DFT results

| Compound | Space group | System | Theory | Result |
|---|---|---|---|---|
| Na₂Se₅ | C2/m, monoclinic | - | TASK | calculated min. direct gap 1.419 eV |
| Zn3Pb5Se4Te4 | Cm | on the lattice of Zn3Hg5Se4Te4 | HSE12 | calculated min. direct gap 1.096 eV; median of the energy distribution of optical transitions 3.405 eV |
| PbB₂F₈ | P3̄m1, trigonal | - | HSE06 | calculated min. direct gap 7.980 eV |
| TlGaF₆ | R3̄, rhombohedral | - | TASK | calculated min. direct gap 4.610 eV |
| Bi2WO6 | C2/m | - | HSE06 | calculated min. direct gap 3.143 eV |
| RbCl3 | R-3m | - | DD-r2SCANH | calculated min. direct gap 6.316 eV |
| MgScAlTe₄ | I4̄, tetragonal | +1% uniaxial deformation along [110], cell otherwise fixed | HSE06 | calculated min. direct gap 2.486 eV; E(ε) − E(0) 0.463 meV/atom; uniaxial stress (+ tensile, − compressive) 0.447 GPa |
| BiOI | - | freestanding sheet | WC | calculated min. direct gap 1.842 eV |